Relaxed structures from a DFT study of Al on Si's site next to Zr on Si's site in SiO2 (P3221)

They can include metastable forms, forms that only their symmetry keeps from distorting, and reference structures, such as a clean host or a free molecule. Many lattices were held, and may come from another functional. Learned potentials proposed many of the starting structures, and made any amorphous part.

A supercell with the defect (1 Al, 48 O, 22 Si and 1 Zr atoms, net moment 1 μB), relaxed in r2SCAN:
72
Lattice="0 -8.5203 -5.416 0 8.5203 -5.416 9.8384 0 -5.416" pbc="T T T"
O 8.198 0.635 -13.743
O 6.295 -1.114 -13.328
O 8.801 3.112 -13.224
Si 9.714 -4.277 -12.588
Si 7.224 0.006 -12.625
Si 9.741 4.274 -12.634
O 8.753 -3.121 -12.011
O 8.803 5.417 -11.98
O 6.284 1.135 -11.949
O 5.691 3.662 -11.547
O 8.11 -0.652 -11.444
O 3.131 -0.572 -11.394
Si 3.692 -1.996 -10.889
Si 6.258 2.321 -10.853
Si 8.647 -2.035 -10.821
Si 8.737 6.433 -10.722
O 5.215 -1.845 -10.38
O 7.736 2.645 -10.288
O 7.83 -6 -10.198
O 2.82 2.486 -10.24
O 7.631 -2.588 -9.68
O 2.837 -2.547 -9.63
O 5.306 1.874 -9.609
O 7.696 5.889 -9.607
O 0.41 1.723 -9.547
O 5.232 -6.695 -9.385
Si 6.103 -2.447 -9.172
Si 8.714 2.085 -9.124
Si 6.224 6.273 -9.061
Si 8.747 -6.517 -8.995
Si 3.8 2.051 -9.029
Si 1.395 -2.313 -8.947
O 5.552 -3.865 -8.588
O 8.09 0.724 -8.544
O 5.536 4.942 -8.491
O 3.324 0.635 -8.416
O 0.917 -3.682 -8.256
O 6.005 -1.435 -7.922
O 8.792 3.144 -7.905
O 3.781 3.155 -7.851
O 1.455 -1.136 -7.846
O 3.658 -5.439 -7.745
Si 4.691 -4.291 -7.263
Si 4.652 4.383 -7.255
Si 2.377 0.04 -7.249
Zr 6.971 0.027 -7.128
O 3.609 5.51 -6.729
O 1.283 -7.364 -6.564
O 3.845 -3.081 -6.617
O 1.434 1.187 -6.625
O 5.718 1.385 -6.354
O 3.315 -0.558 -6.076
O 0.877 3.7 -6.06
O 0.733 -4.893 -5.953
O 5.621 4.02 -6.037
O 8.204 -0.656 -5.811
Si 1.368 2.293 -5.453
Si 1.313 -6.275 -5.363
Si 3.801 -1.958 -5.45
Al 6.173 2.647 -5.188
O 5.3 -1.699 -4.873
O 0.263 -1.775 -4.756
O 2.818 2.488 -4.774
O 0.363 6.632 -4.688
O 2.779 -2.416 -4.28
O 0.342 1.802 -4.309
Si 1.308 -2.254 -3.619
Si 3.687 1.977 -3.515
O 0.82 -3.659 -2.999
O 3.142 0.577 -2.95
O 1.305 -1.165 -2.42
Si 2.21 -0.006 -1.766

A supercell with the defect (1 Al, 48 O, 22 Si and 1 Zr atoms, net moment 1 μB), relaxed in HSE06:
72
Lattice="0 -8.5203 -5.416 0 8.5203 -5.416 9.8384 0 -5.416" pbc="T T T"
O 8.206 0.649 -13.717
O 6.321 -1.118 -13.331
O 8.793 3.141 -13.265
Si 9.725 -4.274 -12.593
Si 7.233 0.002 -12.615
Si 9.749 4.272 -12.647
O 8.773 -3.119 -12.014
O 8.824 5.414 -11.981
O 6.285 1.109 -11.93
O 5.681 3.636 -11.567
O 8.118 -0.661 -11.44
O 3.137 -0.581 -11.398
Si 3.694 -2 -10.889
Si 6.244 2.309 -10.857
Si 8.652 -2.043 -10.823
Si 8.741 6.42 -10.722
O 5.208 -1.843 -10.363
O 7.714 2.643 -10.286
O 7.81 -6.049 -10.215
O 2.803 2.488 -10.233
O 7.626 -2.607 -9.701
O 2.829 -2.548 -9.642
O 0.397 1.722 -9.55
O 5.29 1.873 -9.616
O 7.687 5.88 -9.625
O 5.21 -6.686 -9.376
Si 6.111 -2.448 -9.174
Si 8.705 2.101 -9.132
Si 6.228 6.277 -9.062
Si 8.738 -6.518 -9.002
Si 3.791 2.058 -9.034
Si 1.399 -2.313 -8.945
O 5.554 -3.854 -8.582
O 8.077 0.758 -8.514
O 5.537 4.953 -8.491
O 3.32 0.648 -8.412
O 0.936 -3.678 -8.244
O 6.062 -1.422 -7.934
O 3.792 3.162 -7.862
O 8.8 3.168 -7.929
O 3.621 -5.405 -7.75
O 1.471 -1.137 -7.85
Si 4.682 -4.295 -7.269
Si 4.663 4.383 -7.258
Si 2.385 0.038 -7.249
Zr 6.999 0.023 -7.119
O 3.626 5.505 -6.722
O 3.873 -3.071 -6.609
O 1.437 1.167 -6.614
O 1.278 -7.384 -6.546
O 5.684 1.403 -6.368
O 3.336 -0.557 -6.091
O 0.867 3.671 -6.079
O 5.636 4.001 -6.056
O 0.722 -4.911 -5.96
O 8.21 -0.673 -5.818
Si 1.36 2.278 -5.451
Si 1.303 -6.284 -5.361
Si 3.81 -1.951 -5.449
Al 6.146 2.664 -5.137
O 5.3 -1.682 -4.862
O 2.794 2.485 -4.759
O 0.255 -1.779 -4.74
O 0.353 6.626 -4.669
O 2.776 -2.405 -4.294
O 0.316 1.789 -4.326
Si 1.315 -2.248 -3.618
Si 3.687 1.995 -3.506
O 0.842 -3.651 -2.99
O 3.141 0.6 -2.93
O 1.319 -1.16 -2.426
Si 2.218 -0.004 -1.762

A supercell with the defect (1 Al, 48 O, 22 Si and 1 Zr atoms, net moment 1 μB), relaxed in PBEsol:
72
Lattice="0 -8.5203 -5.416 0 8.5203 -5.416 9.8384 0 -5.416" pbc="T T T"
O 8.194 0.614 -13.765
O 6.262 -1.117 -13.312
O 8.793 3.09 -13.177
Si 9.698 -4.284 -12.586
Si 7.212 0.01 -12.63
Si 9.734 4.281 -12.624
O 8.72 -3.125 -12.019
O 6.276 1.159 -11.965
O 8.788 5.434 -11.982
O 5.69 3.693 -11.523
O 3.126 -0.558 -11.391
O 8.102 -0.638 -11.437
Si 3.686 -1.993 -10.888
Si 8.639 -2.032 -10.821
Si 6.27 2.337 -10.849
Si 8.733 6.461 -10.718
O 5.225 -1.837 -10.403
O 2.838 2.486 -10.251
O 7.759 2.667 -10.296
O 7.839 -5.953 -10.182
O 7.637 -2.589 -9.657
O 2.845 -2.548 -9.612
O 5.328 1.864 -9.598
O 7.716 5.893 -9.58
O 0.42 1.724 -9.534
O 5.251 -6.716 -9.358
Si 6.091 -2.452 -9.173
Si 8.733 2.073 -9.131
Si 8.749 -6.515 -8.982
Si 3.811 2.035 -9.027
Si 6.227 6.264 -9.05
Si 1.387 -2.309 -8.943
O 5.541 -3.88 -8.595
O 8.13 0.673 -8.607
O 5.553 4.913 -8.476
O 3.33 0.603 -8.434
O 0.889 -3.696 -8.282
O 5.964 -1.434 -7.922
O 8.778 3.104 -7.873
O 1.438 -1.148 -7.813
O 3.762 3.138 -7.838
O 3.645 -5.454 -7.719
Si 4.681 -4.288 -7.256
Si 2.378 0.041 -7.244
Zr 6.988 0.027 -7.184
Si 4.642 4.368 -7.243
O 3.587 5.505 -6.733
O 1.26 -7.353 -6.574
O 3.812 -3.071 -6.632
O 1.436 1.214 -6.646
O 5.815 1.397 -6.447
O 3.317 -0.534 -6.05
O 0.898 3.74 -6.047
O 5.596 4.019 -5.994
O 0.743 -4.867 -5.941
O 8.187 -0.631 -5.812
Si 1.394 2.317 -5.458
Si 1.317 -6.266 -5.362
Si 3.798 -1.956 -5.445
Al 6.171 2.594 -5.206
O 5.307 -1.718 -4.875
O 0.271 -1.763 -4.778
O 2.859 2.513 -4.792
O 0.376 6.673 -4.701
O 2.784 -2.428 -4.263
O 0.382 1.817 -4.297
Si 1.298 -2.258 -3.622
Si 3.699 1.973 -3.512
O 0.797 -3.676 -3.022
O 3.121 0.564 -2.975
O 1.276 -1.177 -2.405
Si 2.194 -0.005 -1.77

A supercell with the defect (1 Al, 48 O, 22 Si and 1 Zr atoms, net moment 1 μB), relaxed in RPBE:
72
Lattice="0 -8.5203 -5.416 0 8.5203 -5.416 9.8384 0 -5.416" pbc="T T T"
O 8.186 0.6 -13.778
O 6.244 -1.129 -13.296
O 8.765 3.086 -13.176
Si 9.687 -4.285 -12.586
Si 7.201 0.01 -12.63
Si 9.713 4.284 -12.631
O 8.713 -3.111 -12.027
O 6.254 1.16 -11.969
O 8.759 5.446 -12
O 5.688 3.702 -11.504
O 8.107 -0.616 -11.43
O 3.141 -0.538 -11.384
Si 3.7 -1.98 -10.88
Si 8.651 -2.017 -10.821
Si 6.267 2.334 -10.84
Si 8.738 6.469 -10.723
O 5.245 -1.819 -10.392
O 2.85 2.493 -10.263
O 7.768 2.664 -10.298
O 7.856 -5.96 -10.207
O 7.664 -2.584 -9.64
O 2.86 -2.547 -9.6
O 5.336 1.847 -9.575
O 7.728 5.896 -9.573
O 0.433 1.718 -9.521
O 5.262 -6.736 -9.363
Si 6.11 -2.45 -9.16
Si 8.738 2.067 -9.125
Si 6.227 6.262 -9.053
Si 8.748 -6.521 -8.989
Si 3.804 2.029 -9.022
Si 1.386 -2.319 -8.948
O 5.561 -3.89 -8.591
O 8.155 0.646 -8.623
O 5.551 4.897 -8.503
O 3.31 0.591 -8.436
O 0.877 -3.718 -8.304
O 5.971 -1.44 -7.898
O 8.746 3.093 -7.851
O 1.406 -1.16 -7.804
O 3.742 3.138 -7.831
O 3.645 -5.462 -7.723
Si 4.682 -4.29 -7.253
Si 4.642 4.37 -7.252
Si 2.351 0.035 -7.239
Zr 7.002 0.034 -7.181
O 3.594 5.516 -6.731
O 1.247 -7.351 -6.581
O 3.799 -3.072 -6.637
O 1.402 1.212 -6.644
O 5.785 1.4 -6.45
O 3.295 -0.529 -6.036
O 0.886 3.755 -6.046
O 5.62 4.026 -6.014
O 0.747 -4.853 -5.936
O 8.207 -0.603 -5.796
Si 1.392 2.328 -5.459
Si 1.318 -6.262 -5.362
Si 3.795 -1.956 -5.442
Al 6.18 2.601 -5.208
O 5.313 -1.702 -4.885
O 0.295 -1.739 -4.795
O 2.876 2.522 -4.813
O 0.396 6.671 -4.726
O 0.403 1.832 -4.269
O 2.798 -2.447 -4.246
Si 1.3 -2.26 -3.622
Si 3.702 1.965 -3.523
O 0.781 -3.685 -3.038
O 3.118 0.55 -2.991
O 1.266 -1.186 -2.391
Si 2.192 -0.005 -1.77
